DFT results

crystal	system	theory	remark	result
4H-silicon carbide	Ga_Si–Oᵢ complex, 4H polytype, charge 0, spin 1/2, on the quasi-cubic site of Si, about Cs symmetry, nucleus: C with 3 Si at 1.86 to 1.88 Å and 1 Ga at 1.96 Å, 3.11 Å from the atom with the most spin	r2SCAN on HSE06 geometries	-	net spin on the atom (in its Voronoi cell) 0.049 electrons
C-type yttrium oxide	Pd diffusing interstitially, path: the lowest for long-range travel, charge 0	r²SCAN	a rival form or path lies close; not checked against measurements	migration barrier at a hydrostatic volume change of -1.5% 0.367 eV; migration barrier at a hydrostatic volume change of +1.5% 0.473 eV; migration barrier at -2% biaxial strain in the (001) plane in the most favourable orientation 0.315 eV; migration barrier at -1% strain under uniaxial stress along [110] in the most favourable orientation 0.428 eV; migration barrier at +1% strain under uniaxial stress along [110] in the most favourable orientation 0.467 eV
P42/nmc ZrO₂ containing 3.12 cation% Mg, compensating O vacancies on 1.56% and further uncompensated O vacancies on 1.56% of the O sites	σ = 0, single SQS configuration, Zr₃₁MgO₆₂	HSE06	not checked against measurements	calculated band gap (counting any defect levels) 2.05 eV
AlCl-covered Al-terminated Ni₂Al₃(101̄1)	A = 1.21 nm²	RPBE//rev-vdW-DF2	not checked against measurements	mean adsorption energy per adsorbate (negative if bound) (0.8 per nm²) -2.11 eV; mean adsorption energy per adsorbate (negative if bound) (5.8 per nm²) -1.73 eV; mean adsorption energy per adsorbate (negative if bound) (8.3 per nm²) -1.53 eV; mean adsorption energy per adsorbate (negative if bound) (9.9 per nm²) -1.35 eV